Calculated properties

crystal, symmetry, functional, result
Ag2BiAsO6, "C2, #5", r²SCAN, mean interatomic distance between silver and its 4 nearest neighbouring atoms 2.344 Å
AgBSe2, "C2/m, #12", r²SCAN, mean interatomic distance between silver and its 4 nearest neighbouring atoms 2.672 Å
NaAgTl2S2Se2, C2, r²SCAN, mean interatomic distance between silver and its 4 nearest neighbouring atoms 2.615 Å; mean interatomic distance between sodium and its 4 nearest neighbouring atoms 2.773 Å
Ag2CdGeS3Se, "Cm, #8", HSE06, mean interatomic distance between silver and its 4 nearest neighbouring atoms 2.585 Å
Sr2AgAuCu2Si4, "C222, #21", PBEsol, mean interatomic distance between silver and its 4 nearest neighbouring atoms 2.516 Å
CuAgB2Se4, P-1, r²SCAN, mean interatomic distance between silver and its 4 nearest neighbouring atoms 2.749 Å
CuAgCdSiSe2Te2, "P1, #1", HSE06, mean interatomic distance between silver and its 4 nearest neighbouring atoms 2.713 Å